DFT results

Calculations on the YNbSn (100) surface (P4/nmm) (10.4 Å thick layer) with HSE06 (remark: doubtful) yield an electronic density of states near the Fermi level (within about 0.2 eV) of 0.428 states/eV per atom. With r2SCAN, we obtain for the Sr2CoTcO6 (100) surface (I4/m) (8.2 Å thick layer) (remark: not the ground state) a surface formation energy of 1.0 J m⁻². With r2SCAN, we obtain for a Fe dopant on a Ni site (Fe_Ni) in La2Ni2Ga (P4/mbm) (1 out of 12) an electronic density of states near the Fermi level (within about 0.4 eV) of 0.709 states/eV per atom. With r2SCAN, we obtain for a neutral vacancy on the N sublattice (V_N) (site 3 of 8) in InAl3N4 (Pm) (supercell of 32 atoms) a total spin magnetic moment of the cell of 1 μ_B and a maximum local spin moment of 0.088 μ_B.